r2SCAN run on A-lanthanum sesquioxide, Rh replacing La finished: dNN(Rh–O) at q = +1 = 1.88 Å, rhodium displacement from the lattice site in the +1 charge state = 0.97 Å, dNN(Rh–O) at q = 0 = 1.88 Å, rhodium displacement from the lattice site in the 0 charge state = 1.03 Å, dNN(Rh–O) at q = -1 = 1.97 Å, rhodium displacement from the lattice site in the -1 charge state = 1.09 Å
r2SCAN run on IGZO in #160, Rh replacing Ga finished: dNN(Rh–O) at q = +2 = 1.92 Å, rhodium displacement from the lattice site in the +2 charge state = 0.01 Å, dNN(Rh–O) at q = +1 = 1.94 Å, rhodium displacement from the lattice site in the +1 charge state = 0.08 Å, dNN(Rh–O) at q = 0 = 2.02 Å, rhodium displacement from the lattice site in the 0 charge state = 0.01 Å
HSE06 run on α-aluminum(III) oxide, Rh replacing Al finished: dNN(Rh–O) at q = +2 = 1.89 Å, rhodium displacement from the lattice site in the +2 charge state = 0.07 Å, dNN(Rh–O) at q = +1 = 1.93 Å, rhodium displacement from the lattice site in the +1 charge state = 0.06 Å, dNN(Rh–O) at q = 0 = 2.00 Å, rhodium displacement from the lattice site in the 0 charge state = 0.08 Å
HSE06 run on anatase (titanium(IV) oxide), Rh replacing Ti finished: dNN(Rh–O) at q = 0 = 1.88 Å, rhodium displacement from the lattice site in the 0 charge state = 0.05 Å, dNN(Rh–O) at q = -1 = 2.00 Å, rhodium displacement from the lattice site in the -1 charge state = 0.01 Å
r2SCAN run on rutile SnO2 in P42/mnm, Rh on Sn's site (remark: this charge state isn't settled) finished: dNN(Rh–O) at q = +2 = 1.94 Å, rhodium displacement from the lattice site in the +2 charge state = 0.00 Å
r2SCAN run on zirconium(IV) oxide in #29, Rh replacing Zr finished: dNN(Rh–O) at q = +3 = 1.86 Å, rhodium displacement from the lattice site in the +3 charge state = 0.12 Å, dNN(Rh–O) at q = +2 = 1.86 Å, rhodium displacement from the lattice site in the +2 charge state = 0.34 Å, dNN(Rh–O) at q = -1 = 2.02 Å, rhodium displacement from the lattice site in the -1 charge state = 0.36 Å
DD-RSH-CAM run on tetragonal perovskite barium metatitanate, Rh replacing Ti (remark: the perfect host is probably unstable at 0 K) finished: dNN(Rh–O) at q = +3 = 1.83 Å, rhodium displacement from the lattice site in the +3 charge state = 0.13 Å, dNN(Rh–O) at q = +1 = 1.84 Å, rhodium displacement from the lattice site in the +1 charge state = 0.14 Å, dNN(Rh–O) at q = 0 = 1.97 Å, rhodium displacement from the lattice site in the 0 charge state = 0.14 Å
DD-RSH-CAM run on B-ditantalum pentoxide, Rh replacing Ta finished: dNN(Rh–O) at q = -3 = 1.99 Å, rhodium displacement from the lattice site in the -3 charge state = 0.18 Å
DD-RSH-CAM run on sinoite (disilicon dinitride oxide), Rh replacing Si finished: dNN(Rh–O) at q = +3 = 1.77 Å, rhodium displacement from the lattice site in the +3 charge state = 0.18 Å, dNN(Rh–O) at q = +1 = 1.77 Å, rhodium displacement from the lattice site in the +1 charge state = 0.18 Å, dNN(Rh–O) at q = 0 = 1.86 Å, rhodium displacement from the lattice site in the 0 charge state = 0.24 Å
DD-RSH-CAM run on B1 magnesium monoxide, Rh replacing Mg finished: dNN(Rh–O) at q = +3 = 1.88 Å, rhodium displacement from the lattice site in the +3 charge state = 0.00 Å, dNN(Rh–O) at q = +2 = 1.97 Å, rhodium displacement from the lattice site in the +2 charge state = 0.01 Å, dNN(Rh–O) at q = +1 = 2.06 Å, rhodium displacement from the lattice site in the +1 charge state = 0.00 Å